Pt5Rh3 (space group P4/mmm)
functional: r²SCAN
reflectivity at 450 nm: 73 %
reflectivity at 550 nm: 77 %
reflectivity at 633 nm: 78 %
reflectivity at 650 nm: 78 %

Ca2Ge4Pt3Ti (space group P-4m2)
functional: r²SCAN
reflectivity at 450 nm: 48 %
reflectivity at 550 nm: 59 %
reflectivity at 633 nm: 57 %
reflectivity at 650 nm: 57 %

AlGa8In2 (space group P4/mmm)
functional: r²SCAN
reflectivity at 450 nm: 86 %
reflectivity at 550 nm: 84 %
reflectivity at 633 nm: 82 %
reflectivity at 650 nm: 83 %

Ni4Si4Y3 (space group Immm)
functional: r²SCAN
reflectivity at 450 nm: 34 %
reflectivity at 550 nm: 48 %
reflectivity at 633 nm: 52 %
reflectivity at 650 nm: 52 %

AlCr8HfTa2 (space group P3m1)
functional: r²SCAN
reflectivity at 450 nm: 62 %
reflectivity at 550 nm: 61 %
reflectivity at 633 nm: 61 %
reflectivity at 650 nm: 61 %

cubic Laves phase Mg2Pr
functional: r²SCAN
reflectivity at 450 nm: 55 %
reflectivity at 550 nm: 52 %
reflectivity at 633 nm: 56 %
reflectivity at 650 nm: 59 %

Ag4Zn5Zr (space group P4/mmm)
functional: r²SCAN
reflectivity at 450 nm: 49 %
reflectivity at 550 nm: 56 %
reflectivity at 633 nm: 74 %
reflectivity at 650 nm: 77 %

Hf3Ni4Sc (space group Pm)
functional: r²SCAN
reflectivity at 450 nm: 49 %
reflectivity at 550 nm: 55 %
reflectivity at 633 nm: 55 %
reflectivity at 650 nm: 54 %

Br6CuFr2Tl (space group Fm-3m)
functional: r2SCAN+rVV10
reflectivity at 450 nm: 7 %
reflectivity at 550 nm: 3 %
reflectivity at 633 nm: 16 %
reflectivity at 650 nm: 28 %

BaGa4Ni6 (space group P-6m2)
functional: r²SCAN
reflectivity at 450 nm: 46 %
reflectivity at 550 nm: 56 %
reflectivity at 633 nm: 58 %
reflectivity at 650 nm: 59 %

PdRh4Zn5 (space group P4/mmm)
functional: r²SCAN
reflectivity at 450 nm: 52 %
reflectivity at 550 nm: 51 %
reflectivity at 633 nm: 50 %
reflectivity at 650 nm: 51 %

Ga3Pd12Sn (space group P4/mmm)
functional: r²SCAN
reflectivity at 450 nm: 62 %
reflectivity at 550 nm: 65 %
reflectivity at 633 nm: 66 %
reflectivity at 650 nm: 66 %

CoGa4Ge2Y2 (space group I4/mmm)
functional: r²SCAN
reflectivity at 450 nm: 50 %
reflectivity at 550 nm: 48 %
reflectivity at 633 nm: 49 %
reflectivity at 650 nm: 50 %

Sc6Ru7Al16 (space group Fm-3m)
functional: r²SCAN
reflectivity at 450 nm: 41 %
reflectivity at 550 nm: 49 %
reflectivity at 633 nm: 52 %
reflectivity at 650 nm: 55 %

La2RuPt3Al4 (space group P-4m2)
functional: r²SCAN
reflectivity at 450 nm: 52 %
reflectivity at 550 nm: 55 %
reflectivity at 633 nm: 57 %
reflectivity at 650 nm: 57 %

Cu2MgSi2Sr (space group P-3m1)
functional: r²SCAN
reflectivity at 450 nm: 44 %
reflectivity at 550 nm: 37 %
reflectivity at 633 nm: 30 %
reflectivity at 650 nm: 30 %